| compound | space group | case | experiment | theory | remark | result |
|---|---|---|---|---|---|---|
| Cr3V8W | C2/m, no. 12 | - | - | MACE-MPA-0 (machine-learned potential) | - | V/N 13 A^3/atom |
| Ge4S2SeTe | P4mm, no. 99 | - | - | HSE | - | calculated band gap 0.5 eV |
| Al8Nb3Y | R3m, no. 160 | - | - | GGA-PBEsol | - | lowest Γ-point phonon frequency excluding acoustic modes (imaginary reported as negative) 114.3 cm-1; ρ_ph(300 K) in the ab plane 62.58 micro-ohm cm; phonon-limited resistivity along the c axis at 300 K 80.20 micro-ohm cm; electron-phonon coupling constant λ 0.519; 300 K electron mean free path 3.990 nm |
| Cd2Hg3S3Se2 | Imm2, no. 44 | -1.2% biaxial strain in the (001) plane | - | Stillinger-Weber (force field) | - | lowest Γ-point phonon frequency excluding acoustic modes (imaginary reported as negative) 43.54 cm-1 |
| CuInSb | P21/m | - | - | GGA-PBEsol | - | lowest Γ-point phonon frequency excluding acoustic modes (imaginary reported as negative) 51.88 cm-1; electron-phonon coupling constant λ 0.803; 300 K electron mean free path 5.468 nm |
| Ga3Ge3S2Sb3Se | P31m, no. 157 | - | - | SevenNet-0+D3(BJ) (machine-learned potential) | - | polycrystalline shear modulus in the Voigt-Reuss-Hill approximation 15.40 GPa; Young's modulus (Voigt–Reuss–Hill average) 41.71 GPa; highest zone-center phonon frequency of the computed cell 282.6 cm-1; GeGaSbSe–GeGaSbS mixing energy (P3m1 endmembers as reference) -0.591 meV per atom; Poisson's ratio from the Hill-averaged bulk and shear moduli 0.354 |
| Ge3Se2Sn3Te4 | Cm, no. 8 | - | - | rVV10 | - | polycrystalline shear modulus in the Voigt-Reuss-Hill approximation 18.67 GPa; Young's modulus (Voigt–Reuss–Hill average) 47.05 GPa; Poisson's ratio from the Hill-averaged bulk and shear moduli 0.260; polycrystalline P-wave velocity 3.177 km s⁻¹; aggregate shear-wave velocity V_S 1.809 km s⁻¹; Θ_D (elastic) 192.4 K |
| Ag2CdSnTe4 | I-42m, no. 121 | - | - | PBEsol+D3(BJ) | - | V/N 32 A^3/atom |
| AsTe2 | C2/m, no. 12 | +3% shear strain between [001] and [010] | - | PET-OMat-S (machine-learned potential) | without LO-TO splitting | highest Γ-point phonon frequency 207 cm-1 |
| Bi5O12SbW | P1, no. 1 | - | - | r²SCAN | - | average nearest-neighbor distance around Sb (CN = 7) 2.576 Å |
| Cd3MgS2Se2 | Pm, no. 6 | - | - | GGA-PBEsol | doubtful | orientationally averaged electronic relative permittivity ε_r,∞ 6.235; polarization-averaged long-wavelength refractive index 2.497 |
| cristobalite-type germanium dioxide | P41212, no. 92 | -0.5% biaxial strain in the (100) plane | unstrained GeO2 (rutile, P42/mnm): band gap = 4.68 eV | rev-vdW-DF2 | - | calculated minimum direct band gap 3.083 eV |